DFT results

Task: estimate the r2SCAN result for YRh2NiSi2 in Imma.
Answer: a 7.129 Å, unit-cell parameter b 9.069 Å and length of lattice vector c 5.561 Å

Task: estimate the HSE06 result for the (110) face of Ti5Zn4Al in No. 123 (7.9 Å film).
Answer: WF 3.76 eV

Task: estimate the r2SCAN result for a slab model of the (100) surface of Ba3Al2GeSi (about 11 Å thick (on the ordered crystal's own axes)).
Answer: WF 2.93 eV

Q: What does HSE12 give for Ce2GeBr2 in No. 164?
A: The net magnetic moment μ is 0.40 μB/atom.

Task: estimate the LDA result for the (100) face of Ga3PAs2 in No. 5 (5.9 Å film).
Answer: ionization potential 5.33 eV

Q: What does r²SCAN+D3(BJ)-ATM give for CuHgF5 in No. 12?
A: The calculated width of the largest electronic gap close to EF is 1.440 eV and the calculated E_gap (HOMO-LUMO) is 0.669 eV.

Task: estimate the r2SCAN result for Al substituting for Ni in MnFe2Ni in P4mm (1 in 9) (remark: doubtful: it includes the strain energy of another functional's geometry).
Answer: substitutional energy -1.19 eV

Q: What does r2SCAN give for V_B[0] in YbBO3 in No. 167 (40-atom cell, from the pure elements)?
A: The formation energy E_f is 11.02 eV.

Q: What does PBEsol give for ZrTiSn in P-62m?
A: The bulk modulus is 121 GPa.

Task: estimate the PBEsol result for Sr4MgIn3 in No. 166.
Answer: cell volume per atom 32.5 Å³/atom

Task: estimate the MS-PBEl result for the (010) surface of Ca2PtAu in Amm2 (7.8 Å film).
Answer: WF 2.92 eV

Task: estimate the PBEsol result for CrRh3 in No. 194 (remark: doubtful).
Answer: net magnetic moment μ 0.11 μB/atom

Q: What does OFR2 give for the (101) surface of Ti3FeRh2 in P4/mmm (11.2 Å film) (remark: doubtful: it includes the strain energy of another functional's geometry)?
A: The E_surf is 2.52 J/m².

Q: What does PET-OMAD-S (machine-learned potential) give for H_i[0] in Sc3SiSe2 in No. 15 (36-atom cell, from the pure elements)?
A: The formation energy E_f is 0.21 eV.

Q: What does r2SCAN give for Br substituting for At in Fr2LiYAt6 in I4/mmm (1 in 18) (remark: doubtful: the k-mesh, or the interpolation on it, may be too coarse)?
A: The a is 8.758 Å and the length of lattice vector c is 12.31 Å.

Q: What does HSE06 give for In substituting for Cd in BeCdGe2As4 in I-4 (1 in 5)?
A: The calculated width of the largest electronic gap close to EF is 0.939 eV and the calculated E_gap (HOMO-LUMO) is 0.000 eV.